Simulation summary

Q: What does RPBE//rev-vdW-DF2 give for the reaction Ti(CH3)Cl3* + SiH3* → Ti(CH3)Cl2* + SiH3Cl* on Si-terminated C49-TiSi2(021) (axes a < c < b) (remark: this method puts whole depositions too far uphill; the surface itself rearranges)?
A: The ΔE_rxn (species adsorbed separately) is 0.55 eV.